We ran r²SCAN on the point defect N_C (site 1 of 3) in Ta₅ZrC₆ (space group #164) (1/24 substitution) (remark: doubtful: it includes the strain energy of another functional's geometry) and found that its substitution energy is -1.42 eV. When the point defect Ni_Ag (site 2 of 3) in Ag₂LiBr₃ (space group #10) (1/8 substitution) is calculated with GGA-PBEsol (remark: doubtful: the moment doesn't fit the electron count, so bands are partly filled on this k-mesh), the net spin moment of the cell is 1.111 μB and the largest spin moment on one atom is 0.876 μB. We ran GGA-PBEsol on the neutral point defect V_Si in NiCoSi₄ (space group #123) (24-site supercell) and found that its density of states within about 0.4 eV of the Fermi level is 0.309 states/eV per atom. When the point defect C_N in Hf₂N₂S (space group #164) (with 25% carbon) is calculated with GGA-PBE (remark: doubtful: the moment doesn't fit the electron count, so bands are partly filled on this k-mesh), the net spin moment of the cell is 0.578 μB and the largest spin moment on one atom is 0.184 μB. We ran PBE+D3(BJ) on a 2D form of ReMoSe₄ (space group #8) (number of layers: 1) and found that its mean distance to the nearest neighbour is 2.515 Å, its height between the outermost atoms is 3.609 Å, its lattice constant a is 3.202 Å and its lattice constant b is 5.708 Å. When a 2D form of titanium trisulfide (TiS₃) (space group #11) (number of layers: 1) is calculated with DFT-LDA, the ionization energy is 5.60 eV. We ran SevenNet-l3i5+D3(BJ) (machine-learned potential) on ZrHf₃N₄Cl₄ (space group #8) and found that its lowest optical phonon at the zone centre (negative if imaginary) is 89.05 cm⁻¹. We ran GGA-PBEsol on the point defect In_Ge in GeCS₄ (space group #82) (1/5 substitution) (remark: doubtful) and found that its net spin moment of the cell is 0.279 μB and its largest spin moment on one atom is 0.026 μB. When InSc₂N₃ (space group #164) (+3% in-plane biaxial strain, (0001)-oriented (pseudocubic {111})) is calculated with DFT-LDA, the lattice constant a is 3.287 Å and the lattice constant c is 7.568 Å. We ran GGA-PBE on the point defect Se_I in Sr₂H₃I (space group #164) (1/4 substitution) (remark: doubtful: the moment doesn't fit the electron count, so bands are partly filled on this k-mesh) and found that its calculated widest gap near the Fermi level is 2.125 eV and its calculated gap between filled and empty levels is 0.000 eV. When AlBNP(11-20) surface (space group #156) (thickness t = 9.5 Å) is calculated with HSE06@PBE, the calculated band gap is 2.36 eV. We ran GGA-PBEsol on NbTaAsP(010) surface (space group #44) (thickness t = 8.5 Å) and found that its mean distance to the nearest neighbour is 2.509 Å, its distance between the film's outermost nuclei is 7.054 Å and its shortest distance between two atoms is 2.457 Å.